Calculated properties

- tantalum nitride (P-6m2, No. 187), (10-10) cleavage through a layer of substitutional Cr on Ta sites, WC prototype, Cr coverage 2.95 nm⁻², i.e. 1 Cr per 4 primitive in-plane cells, charge-neutral supercell, cut through an interplanar gap of 1.70 Å, one face N-terminated and the other Ta-terminated: r²SCAN (remark: r2SCAN probably overstates the clean faces' magnetism) max. atomic magnetic moment (rigid opening displacement δ = 2.2 Å) 2.62 μB, largest local moment μ_max in the unrelaxed, widely separated halves 2.50 μB
- clean (0001) surface of Co, reaction AlMe2(OiPr) → AlMe(OiPr)* + Me* (dissociative adsorption), lateral cell area of 0.84 nm²: RPBE//r2SCAN+rVV10 (remark: not checked against measurements) E_ads before reaction (negative = bound) -0.07 eV, reaction energy ΔE, separated reactants → product -0.24 eV, reaction energy relative to the separated reactants, product at the best site found -0.33 eV
- [Hf(C5HF6O2)(OH)3(H2O)] in aqueous solution, distorted octahedral, singlet, ligand bound by 2 carbonyl O; ligand, in any protonation state: hexafluoroacetylacetonate: ωB97M-V/SMD//B3LYP-D4 with no outer waters lowest Wiberg bond order from Hf to the ligand's carbonyl O 0.35, highest Wiberg bond order from Hf to the ligand's carbonyl O 0.39, min. Hf–O(hydroxo) Wiberg bond order (WBO) 0.85, highest WBI among the Hf–OH bonds 0.88, Wiberg bond order between Hf and coordinated water 0.29
- amorphous phase of In-Ga-Zn-O with 10:1:1 cation stoichiometry, In atom (bonded to 6 O at 2.10 to 2.28 Å), undefected host, quenched structure no. 6: LAK on r2SCAN geometries (remark: such values missed their lab check, which had only other elements; a learned potential made the glass; the sign means little, as η is near 1) C_Q (e²qQ/h) of ¹¹⁵In -180 MHz
- breakdown of SiF3CH3 already adsorbed on Si/Ti-terminated Ti5Si3(0001) into CH3* and SiF3*: optB88-vdW//rev-vdW-DF2 (remark: the same calculation in rev-vdW-DF2 missed its lab check; the program warned about an electronic state) E_a from the adsorbed reactant 0.95 eV, energy of the activated complex relative to the reactant in the gas phase -0.45 eV
- gallium antimonide (F-43m, No. 216), O_i at the 90° Sb-core Shockley partial, Burgers vector 1/6⟨112⟩, line along ⟨110⟩, glide plane (111), core structure: glide set, with the double-period reconstruction, one defect per 17.3 Å of line: r²SCAN (remark: this method missed its lab check in Si) E_b to the dislocation (E_b > 0 attractive), E_F − E_VBM = 0.07 eV 0.70 eV, E_b to the dislocation (E_b > 0 attractive), E_F − E_VBM = 0.35 eV 0.91 eV
- amorphous Ga-Zn-O with Ga:Zn = 1:5, O atom (bonded to 4 Zn at 1.92 to 2.08 Å), undefected host, quenched structure no. 5: LAK on r2SCAN geometries (remark: such values missed their lab check; a learned potential made the glass) ¹⁷O quadrupolar coupling constant C_Q 2.07 MHz
- 4H-silicon carbide, complex of B incorporated on the Si sublattice and Mg incorporated on the Si sublattice, kk configuration on Si sites, total magnetic moment 2 μ_B for q = +1 and 3 μ_B for q = 0: DD-r2SCAN (remark: the spin is unsure) total mass-weighted distortion ΔQ (+1/0) 1.54 amu^½ Å, max. atomic displacement, +1/0 0.25 angstrom
- the reaction N2O* → NO* + N* on Ru(0001) precovered with 1.3 dmpd per nm², 1.59 nm² cell, dmpd: 2,4-dimethylpentadienyl: r2SCAN+rVV10//rev-vdW-DF2 (remark: the same calculation in rev-vdW-DF2 missed its lab check on clean surfaces' barriers; the clean surface's value is doubtful; the clean surface's cell may differ in width) E_TS(covered) − E_TS(clean), both relative to the gas phase -0.09 eV
- ZrSiO4 (I41/amd), vacancy of Si, charge 0, spin 1, about C1 symmetry, nucleus: Zr with 8 O at 1.97 to 2.37 Å, 4.27 Å from the atom with the most spin: PBEsol on HSE06 geometries (remark: a lower, rearranged state exists; the state is in doubt; the isotropic part lacks core polarization) b(⁹¹Zr) (axial hf coupling, A∥ = a + 2b) -0.91 MHz
- zinc-blende aluminum phosphide, Bi incorporated on the P sublattice: HSE06 (remark: spin-orbit coupling matters here, and is left out) ε(+/0) − E_v 0.22 eV, donor ionization energy (+/0) 2.06 eV
- Zr(CH3O)(MeCp)2(CH3) adsorbed on Si-terminated ZrSi2(021) (axes c < a < b): r2SCAN+rVV10//rev-vdW-DF2 (remark: the same calculation in rev-vdW-DF2 missed its lab check) ΔE_ads (negative for stable adsorption) -1.62 eV, formation energy w.r.t. Zr(s) + CH4(g) + H2O(g) + H2(g) 11.06 eV